First-principles data

Crystal & Symmetry & Case & Functional & Remark & Result & measured \\
\hline
Sn2As2Se5 & P-3m1 & Bi substituting for Se (BiSe) (next to 3 As), 1 of 20 replaced & HSE & - & calculated occupied-unoccupied gap 0.000 eV & - \\
SrHfO3 & R-3 & - & PBE0 & - & calculated widest DOS gap near the Fermi level EF 6.975 eV; calculated occupied-unoccupied gap 6.975 eV & SrHfO3 (cubic perovskite, Pm-3m): band gap = 6.1 eV \\
(0001)-oriented Ti8Ta6Al surface & R-3 & 11.2 Å thick & r2SCAN+SOC & - & work function 3.5 eV & - \\
(100)-oriented ZnSe surface & Pmmn & 8.0 Å thick & GGA-PBEsol & - & E_vac − E_CBM 4.0 eV & ZnSe (F-43m): electron affinity = 4.09 eV (300 K) \\
Fe3CoPtNi5 & Pm & - & MACE-MPA-0 (machine-learned potential) & - & E_form 0.0 eV/atom & - \\
SrScPt2In & I-4m2 & neutral Sc vacancy (VSc), 25-atom simulation cell, with respect to the elemental phases & r2SCAN+SOC & doubtful: it includes the strain energy of another functional's geometry & formation energy E_f 2.3 eV & - \\
ScPd2Ag & P4/mmm & - & vdW-DF3-opt1 & - & N(E) within ~0.4 eV of EF 0.564 states/eV per atom & - \\
Sc3S4 & P-1 & P substituting for S (PS) (4-fold site), 1 of 16 replaced & DFT-LDA & doubtful: it includes the strain energy of another functional's geometry & substitution energy 2.1 eV & - \\
RhGaSe3 & P2_1/m & atomically thin sheet, 1L nanosheet & DFT-LDA & - & IP 5.7 eV & - \\
monoclinic Na3AlF6 & - & Ge substituting for Al (GeAl), 1 of 4 replaced & r²SCAN & doubtful: two programs disagree under PBEsol & substitution energy 7.3 eV & - \\
IrPd3Ge2Si2 & Pm & Cu substituting for Ge (CuGe) (site 1 of 2), 1 of 8 replaced & r²SCAN & - & substitution energy 0.9 eV & - \\
RuSbAs & P2_1/c & - & HSE & doubtful: it includes the strain energy of another functional's geometry & E_form -0.5 eV/atom & - \\
(110)-oriented AuSn5P4 surface & I4/mmm & 11.1 Å thick & r²SCAN & - & N(E) within ~0.2 eV of EF 0.387 states/eV per atom & - \\
Ta4SnC2As & P-6m2 & - & PET-MAD-S 1.6 (machine-learned potential) & - & modulus of rigidity (Hill average) 79.02 GPa; aggregate Young's modulus Y (VRH) 205.1 GPa; elastic stiffness constant C11 259.4 GPa; elastic stiffness constant C12 95.10 GPa; elastic stiffness constant C13 140.1 GPa; elastic stiffness constant C33 259.9 GPa & - \\
A15 Nb3Si & - & Sn substituting for Si (SnSi), 1 of 8 replaced & GGA-PBEsol & - & N(E) within ~0.4 eV of EF 1.058 states/eV per atom & - \\
PtI2Br & C2/c & - & r²SCAN & doubtful & direction-averaged hole mass mh (harmonic mean) 1.836 mₑ & - \\
La3Co3Sb & P63/m & - & SevenNet-0 (machine-learned potential) & without LO-TO splitting & top zone-centre optical mode 251 cm-1 & - \\
(11-20)-oriented CsO3Br surface & R3m & 12.9 Å thick & HISS+SOC & doubtful: it includes the strain energy of another functional's geometry & surface energy σ 0.1 J/m2 & - \\
Au6In2BiSb3 & Pm & - & PET-OMat-S (machine-learned potential) & - & modulus of rigidity (Hill average) 13.73 GPa; aggregate Young's modulus Y (VRH) 38.78 GPa; highest Γ-point phonon frequency of the simulation cell 160.0 cm-1; energy relative to the composition-weighted average of Au3InBi2 and Au3InSb2 in their Cmcm forms -0.809 meV atom⁻¹; ν_VRH 0.412; polycrystalline longitudinal elastic wave velocity vl 2.855 km s⁻¹ & - \\
Ti2Se3 & R-3 & - & r²SCAN & - & a-axis length 6.261 Å; c 17.98 Å & - \\
Ti5Ge3O & P6_3/mcm & - & HSE & - & N(E) within ~0.4 eV of EF 0.373 states/eV per atom & - \\
(10-10)-oriented C14 YRu2 surface & - & 4.5 Å thick & PET-OMat-S (machine-learned potential) & - & surface energy σ 1.7 J/m2 & - \\
(010)-oriented Mg2CdZnSe4 surface & Cm & 8.3 Å thick & GGA-PBEsol & - & IP 6.1 eV & - \\
(110)-oriented Pd4AuSn surface & C2/m & 14.2 Å thick & r²SCAN & - & N(E) within ~0.2 eV of EF 0.419 states/eV per atom & - \\